Calculated properties

Calculations on Ir2 Mg3 P2 [Cmcm, no. 63] with DFT (r2SCAN) yield an interband ε2 (3 eV) of 9.6 and an interband ε2 (5 eV) of 8.1.
Calculations on Al7 Sr1 [Fm-3m, no. 225] with DFT (r2SCAN) yield an interband ε2 (3 eV) of 9.9 and an interband ε2 (5 eV) of 2.8.
Calculations on Ho3Cu4Si4 [Immm] with DFT (r2SCAN) yield an interband ε2 (0.5 eV) of 37, an interband ε2 (0.75 eV) of 19, an interband ε2 (1 eV) of 16, an interband ε2 (1.25 eV) of 15, an interband ε2 (1.5 eV) of 17 and an interband ε2 (2 eV) of 19.
With DFT (r2SCAN), we obtain for MgAgSn2 [P4/mmm] an interband ε2 (3 eV) of 11 and an interband ε2 (5 eV) of 3.0.
Calculations on Zr6MoAg [I4/mmm] with DFT (r2SCAN) yield an interband ε2 (3 eV) of 16 and an interband ε2 (5 eV) of 8.2.
With DFT (r2SCAN), we obtain for ScZr2Cu [Immm] an interband ε2 (0.5 eV) of 45, an interband ε2 (0.75 eV) of 43, an interband ε2 (1 eV) of 39, an interband ε2 (1.25 eV) of 35, an interband ε2 (1.5 eV) of 29 and an interband ε2 (2 eV) of 19.
With DFT (r2SCAN), we obtain for Ir3 Rh5 [Pmm2, no. 25] an interband ε2 (0.5 eV) of 148, an interband ε2 (0.75 eV) of 77, an interband ε2 (1 eV) of 54, an interband ε2 (1.25 eV) of 48, an interband ε2 (1.5 eV) of 47 and an interband ε2 (2 eV) of 35.
With DFT (r2SCAN), we obtain for Ti6NbIr5 [Immm] an interband ε2 (3 eV) of 18 and an interband ε2 (5 eV) of 15.
With DFT (r2SCAN), we obtain for Ag5Au6Sn [Immm] an interband ε2 (3 eV) of 6.7 and an interband ε2 (5 eV) of 4.3.
Calculations on Ba2 Ge3 [Imm2, no. 44] with DFT (r2SCAN) yield an interband ε2 (0.5 eV) of 4.3, an interband ε2 (0.75 eV) of 2.8, an interband ε2 (1 eV) of 4.3, an interband ε2 (1.25 eV) of 9.8, an interband ε2 (1.5 eV) of 14 and an interband ε2 (2 eV) of 8.6.
Calculations on Al1 Hf2 Ru4 Sc1 [R-3m, no. 166] with DFT (r2SCAN) yield an interband ε2 (3 eV) of 16 and an interband ε2 (5 eV) of 14.
With DFT (r2SCAN), we obtain for Au1 Ba3 Pd1 [C2/m, no. 12] an interband ε2 (3 eV) of 7.4 and an interband ε2 (5 eV) of 4.7.
With DFT (r2SCAN), we obtain for As1 Cu2 Ge2 P3 [C2, no. 5] an interband ε2 (0.5 eV) of 36, an interband ε2 (0.75 eV) of 20, an interband ε2 (1 eV) of 14, an interband ε2 (1.25 eV) of 8.7, an interband ε2 (1.5 eV) of 8.3 and an interband ε2 (2 eV) of 2.6.
Calculations on CaLaSb4 [Cmmm] with r²SCAN+rVV10 yield an interband ε2 (0.5 eV) of 15, an interband ε2 (0.75 eV) of 30, an interband ε2 (1 eV) of 27, an interband ε2 (1.25 eV) of 12, an interband ε2 (1.5 eV) of 8.8 and an interband ε2 (2 eV) of 8.2.
With DFT (r2SCAN), we obtain for Li5In4 [P-3m1] an interband ε2 (0.5 eV) of 23, an interband ε2 (0.75 eV) of 9.0, an interband ε2 (1 eV) of 9.0, an interband ε2 (1.25 eV) of 20, an interband ε2 (1.5 eV) of 17 and an interband ε2 (2 eV) of 27.
Calculations on Ca1 Ga1 In5 [P4/mmm, no. 123] with DFT (r2SCAN) yield an interband ε2 (3 eV) of 11 and an interband ε2 (5 eV) of 2.6.